Calculated properties

crystal; system; theory; remark; thermochemical threshold energy at 0 K [eV]
the gas-phase dissociative electron attachment e⁻ + dmbd → CH3C(CH2)CCH2 + CH3⁻; parent molecule: 2,3-dimethyl-1,3-butadiene; ωB97M-V//ωB97X-D3(BJ); not checked against measurements; 3.78